Computed values

## Si3H8 adsorbed on Cl-precovered (8.9 nm⁻²) Si-terminated Mo3Si(110), cell cross-section 1.35 nm^2
optB88-vdW//rev-vdW-DF2 results
remark: the same calculation in rev-vdW-DF2 missed its lab check on clean surfaces; it may split as it lands; it binds differently on the clean surface
change in adsorption energy relative to the clean surface (positive = weaker binding): 1.46 eV

## CH2OH coadsorbed with EtCp on Ir(111) (EtCp preadsorbed at 1.9 nm⁻²), cell cross-section 1.61 nm^2
optB88-vdW//rev-vdW-DF2 results
remark: the same calculation in rev-vdW-DF2 missed its lab check on clean surfaces; the clean surface's cell may differ in width
change in adsorption energy relative to the clean surface (positive = weaker binding): 0.15 eV

## SiH3SiH2 adsorbate on Ru(0001) with a preadsorbed Me-amd density of 3.1 nm⁻², 1.59 nm² cell, Me-amd: N,N'-dimethylacetamidinate
r²SCAN+rVV10//rev-vdW-DF2 results
remark: the same calculation in rev-vdW-DF2 missed its lab check on clean surfaces; an adsorbate has partly split; an adsorbed state may be short-lived; the clean surface's cell may differ in width
change in adsorption energy relative to the clean surface (positive = weaker binding): 1.47 eV

## N2* on Mo(110) at an acac precoverage of 2.3 nm⁻², 1.75 nm² cell, acac: acetylacetonate
optB88-vdW//rev-vdW-DF2 results
remark: the same calculation in rev-vdW-DF2 missed its lab check on clean surfaces; the layer rearranges into a higher form than its reference, and a lower one may exist; the layer has a lower arrangement that the search missed; the clean surface's cell may differ in width
change in adsorption energy relative to the clean surface (positive = weaker binding): 0.39 eV

## SiH3N(CH3)2 adsorbed on the PF3-precovered (2.6 nm⁻²), Ni/Si-terminated NiSi(111) surface, cell cross-section 1.16 nm^2
r²SCAN+rVV10//rev-vdW-DF2 results
remark: the same calculation in rev-vdW-DF2 missed its lab check on clean surfaces; the layer rearranges into a higher form than its reference, and a lower one may exist; an adsorbed state may be short-lived; it may split as it lands; it binds differently on the clean surface
change in adsorption energy relative to the clean surface (positive = weaker binding): -0.03 eV

## IrF6 adsorbed on Si-terminated IrSi(011) (axes b < a < c) precovered with 7.6 CH3 per nm², cell cross-section 1.57 nm^2
optB88-vdW//rev-vdW-DF2 results
remark: the same calculation in rev-vdW-DF2 missed its lab check on clean surfaces; the layer rearranges into a higher form than its reference, and a lower one may exist; it may split as it lands
change in adsorption energy relative to the clean surface (positive = weaker binding): 1.44 eV

## SiH2I2 on Co/Si-terminated CoSi(100) with 13.7 preadsorbed Si atoms per nm², cell cross-section 1.17 nm^2
r²SCAN+rVV10//rev-vdW-DF2 results
remark: the same calculation in rev-vdW-DF2 missed its lab check on clean surfaces; an adsorbate has partly split; an adsorbed state may be short-lived; it may split as it lands; the slab's lower magnetic state isn't used; it binds differently on the clean surface
change in adsorption energy relative to the clean surface (positive = weaker binding): 2.12 eV

## CH2CH2OH coadsorbed with EtCp on Rh(111) (EtCp preadsorbed at 1.9 nm⁻²), cell cross-section 1.57 nm^2
rev-vdW-DF2 results
remark: this method missed its lab check on clean surfaces; the clean surface's cell may differ in width
change in adsorption energy relative to the clean surface (positive = weaker binding): 0.18 eV

## Cu(P(CH3)3)(acac) adsorbed on Al-terminated θ-CuAl2(001) precovered with 5.5 CH3 per nm², 1.83 nm² cell, acac: acetylacetonate
rev-vdW-DF2 results
remark: this method missed its lab check on clean surfaces; the surface itself rearranges; the layer rearranges into a higher form than its reference, and a lower one may exist; it may split as it lands; a bond is so stretched that an adsorbate may be little more than its pieces; the clean surface was searched harder than the layer
change in adsorption energy relative to the clean surface (positive = weaker binding): 0.84 eV

## PtCl2(CO)2 adsorbed on Si-terminated PtSi(011) (axes b < a < c) precovered with 5.7 I per nm², cell cross-section 1.58 nm^2
rev-vdW-DF2 results
remark: this method missed its lab check on clean surfaces; the surface itself rearranges; it may split as it lands; a pose with a barely broken bond is lower; an adsorbed state may be short-lived; the clean surface was searched harder than the layer; it binds differently on the clean surface
change in adsorption energy relative to the clean surface (positive = weaker binding): 1.23 eV

## SiH2I* on Si-precovered Ni-terminated δ-Ni2Si(100) (cell axes ordered b < a < c, 13.4 Si per nm²), cell cross-section 1.05 nm^2
optB88-vdW//rev-vdW-DF2 results
remark: the same calculation in rev-vdW-DF2 missed its lab check on clean surfaces; the surface itself rearranges; a pose with a barely broken bond is lower; an adsorbed state may be short-lived
change in adsorption energy relative to the clean surface (positive = weaker binding): 0.90 eV

## Al(CH3)2Cl adsorbed on Al/Sc-terminated Al3Sc(111) precovered with 8.6 Cl per nm², 1.16 nm² cell
RPBE//rev-vdW-DF2 results
remark: the same calculation in rev-vdW-DF2 missed its lab check on clean surfaces; an adsorbed state may be short-lived; it binds differently on the clean surface
change in adsorption energy relative to the clean surface (positive = weaker binding): 0.78 eV

## Si2Cl6 on the Si-terminated CoSi2(111) surface bearing 0.7 1,4-diisopropyl-1,4-diazabutadiene ligands per nm², 1.49 nm² cell, iPr-dad: 1,4-diisopropyl-1,4-diazabutadiene
rev-vdW-DF2 results
remark: this method missed its lab check on clean surfaces; the clean surface's cell may differ in width
change in adsorption energy relative to the clean surface (positive = weaker binding): -0.21 eV

## SiHCl2 adsorbed on (112)-oriented, Si-terminated tetragonal WSi2 after prior adsorption of 6.4 Br atoms/nm², cell cross-section 1.24 nm^2
rev-vdW-DF2 results
remark: this method missed its lab check on clean surfaces; the surface itself rearranges; the layer rearranges into a higher form than its reference, and a lower one may exist; an adsorbed state may be short-lived; the layer has a lower arrangement that the search missed
change in adsorption energy relative to the clean surface (positive = weaker binding): 1.15 eV

## SiH2Cl2 adsorbed on F-precovered (16.3 nm⁻²) Si-terminated NbSi2(10-12), cell cross-section 1.53 nm^2
RPBE//rev-vdW-DF2 results
remark: the same calculation in rev-vdW-DF2 missed its lab check on clean surfaces; the surface itself rearranges; the layer rearranges into a lower form than its reference; it may split as it lands; an adsorbed state may be short-lived; may include a further rebuilding of the surface; it binds differently on the clean surface
change in adsorption energy relative to the clean surface (positive = weaker binding): 0.29 eV

## Al(C2H5)3 adsorbed on Al-terminated γ-TiAl(110) precovered with 3.7 N(CH3)2 per nm², cell cross-section 1.37 nm^2
r²SCAN+rVV10//rev-vdW-DF2 results
remark: the same calculation in rev-vdW-DF2 missed its lab check on clean surfaces; it may split as it lands; an adsorbed state may be short-lived; the slab's lower magnetic state isn't used; it binds differently on the clean surface
change in adsorption energy relative to the clean surface (positive = weaker binding): 0.66 eV